Calculated properties

Nb3V5O20 (P1, no. 1) | r2SCAN+U | density 3.20 g/cm³ | energy above competing phases 14 meV/atom
MgNi3B2 (Cccm, no. 66) | DFT (r2SCAN) | density 6.22 g/cm³ | energy above competing phases 22 meV/atom | cohesive energy 5.05 eV/atom | states at Fermi level 0.33 per eV per atom
Ba2FeSbO6 (Fm-3m) | r2SCAN+U | density 6.82 g/cm³ | energy above competing phases -59 meV/atom
Hg2SiSe4 (I-4, no. 82) | r2SCAN+rVV10 | density 6.85 g/cm³ | energy above competing phases -9 meV/atom | cohesive energy 2.81 eV/atom
Mg3BiN (P63/mmc, no. 194) | r2SCAN+rVV10 | density 5.27 g/cm³ | cohesive energy 3.10 eV/atom | states at Fermi level 0.155 per eV per atom
Rb2Nb3W3O14F4 (Pmm2, no. 25) | optB86b-vdW | density 5.65 g/cm³ | energy above competing phases 35 meV/atom | states at Fermi level 0.22 per eV per atom
MgCu3Zn2 (P4/mmm, no. 123) | DFT (r2SCAN) | density 7.17 g/cm³ | cohesive energy 2.82 eV/atom | states at Fermi level 0.265 per eV per atom
Ba4Re6O19 (I23, no. 197) | DFT (r2SCAN) | density 7.90 g/cm³ | energy above competing phases 9 meV/atom | cohesive energy 5.92 eV/atom | states at Fermi level 0.34 per eV per atom
V4W5O25 (I-4, no. 82) | r2SCAN+U | density 5.97 g/cm³ | energy above competing phases 112 meV/atom
CdSeS (P213, no. 198) | r2SCAN+rVV10 | density 5.46 g/cm³ | energy above competing phases 51 meV/atom | cohesive energy 2.84 eV/atom
scandium borate (ScBO3) (P21/c, no. 14) | DFT (r2SCAN) | density 3.63 g/cm³ | energy above competing phases 23 meV/atom | cohesive energy 7.00 eV/atom; vs experiment: ScBO3 (calcite type, R-3c): density = 3.45 g/cm³
SbAs3O6 (P21, no. 4) | DFT (r2SCAN) | density 4.40 g/cm³ | energy above competing phases 1 meV/atom | cohesive energy 4.13 eV/atom
O1-nickel dioxide (P-3m1, no. 164) | r2SCAN+rVV10 | density 5.22 g/cm³ | cohesive energy 4.46 eV/atom
FeBe4B (R3m, no. 160) | DFT (LDA) | density 4.00 g/cm³ | states at Fermi level 0.62 per eV per atom
HfSe (P-6m2) | DFT (r2SCAN) | density 11.09 g/cm³ | states at Fermi level 0.06 per eV per atom
LaAg4Zn4In4 (I4/mcm, no. 140) | DFT (r2SCAN) | density 8.16 g/cm³ | energy above competing phases 57 meV/atom | cohesive energy 2.57 eV/atom | states at Fermi level 0.26 per eV per atom
Hf2Zr2AsN4Br2 (R-3m) | r2SCAN+D4 | density 7.32 g/cm³ | energy above competing phases 46 meV/atom | states at Fermi level 0.12 per eV per atom
Nb4PTe4 (Pbam, no. 55) | r2SCAN+rVV10 | density 6.46 g/cm³ | energy above competing phases -36 meV/atom | cohesive energy 5.24 eV/atom | states at Fermi level 0.30 per eV per atom
Hg5S4O14 (C2, no. 5) | rev-vdW-DF2 | density 6.15 g/cm³ | energy above competing phases 33 meV/atom
Pd2Be17 (P-6m2) | DFT (r2SCAN) | density 3.66 g/cm³ | energy above competing phases 68 meV/atom | cohesive energy 3.96 eV/atom | states at Fermi level 0.19 per eV per atom
AuScTe (P4/nmm) | DFT (r2SCAN) | density 8.98 g/cm³ | energy above competing phases 155 meV/atom | cohesive energy 4.19 eV/atom | states at Fermi level 0.15 per eV per atom
Ga3Rh5O12 (R3, no. 146) | DFT (r2SCAN) | density 7.39 g/cm³ | energy above competing phases 53 meV/atom | cohesive energy 4.79 eV/atom
Sc3MgN (Pm-3m, no. 221) | DFT (r2SCAN) | density 3.13 g/cm³ | energy above competing phases -4 meV/atom | cohesive energy 4.61 eV/atom | states at Fermi level 0.77 per eV per atom
Na5Sb (Pmmn) | DFT (r2SCAN) | density 2.01 g/cm³ | energy above competing phases 101 meV/atom | cohesive energy 1.60 eV/atom | states at Fermi level 0.10 per eV per atom